Formula; Symmetry; System; measured; Functional; Remark; Result
BiRu2O6; P-31m, #162; (10-12) facet; -; r²SCAN; -; surface energy γ 0.90 J/m^2
TbIG (TbIG); -; -; saturation magnetisation = 0.0198 T (garnet, 295 K); r2SCAN+U; 4f moments left out; "maximum atomic magnetic moment μ_max 3.98 μ_B; Js 0.24 T; ferromagnetic stabilization energy relative to the lowest competing magnetic order -191 meV per magnetic atom"
Ba6AgIn3; P21/m, #11; -; -; r2SCAN+rVV10; -; average volume per atom 38.8 Å³/atom
NaSbBr4; C2/c; neutral Br vacancy; -; r2SCAN+rVV10; -; total magnetic moment difference (cell with one vacancy minus perfect cell) 1 μ_B
ZrPtGa; P-62c, #190; (10-12) facet; -; r²SCAN; -; surface energy γ 1.76 J/m^2
RbErZnSe3; Cmcm; Mg on Er's site; -; r2SCAN+rVV10, against HSE06's band edges; 4f levels left out; "acceptor ionization energy 0.68 eV; ionisation energy of the defect's deepest level with respect to the closer band edge 0.68 eV"
MgHg2Te3; Cc, #9; -; -; r2SCAN+rVV10; -; bulk modulus 41 GPa
La2(CN2)3; R-3c; -; La2(CN2)3 (phase not stated): formation enthalpy = -229 kcal/mol, or -0.903 eV/atom (298 K); r²SCAN; -; E_f -0.88 eV per atom
Sr11Lu24HgO48; Imm2, #44; -; -; r²SCAN; -; "density ρ 8.63 g/cm^3; signed distance to the hull of all other phases (positive above) 46 meV/atom; E_coh 6.63 eV per atom"
HgFe2O4; Fd-3m; -; -; r2SCAN+U+rVV10; -; E_f -1.29 eV per atom
AgCrF4; P21/c, #14; -; -; r2SCAN+U; -; "elongation ratio of the Wulff shape 1.1; particle flatness (Wulff model) 1.329; area fraction of the dominant facet family in the Wulff shape 33 %; weighted surface energy of the Wulff shape 0.63 J/m^2; formation energy of a 5-nanometer particle -2.365 eV per atom; ECS sphericity 0.91"
Al4Sb3As; P-43m; Zn on Al's site; -; r2SCAN+rVV10, against HSE06's band edges; -; "acceptor ionization energy 0.13 eV; ionisation energy of the defect's deepest level with respect to the closer band edge 0.13 eV"